Simulation summary

monoclinic Sr2V3O9(20-1) surface [Cc]
functional: r2SCAN
remark: may be polar
surface energy: 0.73 J/m2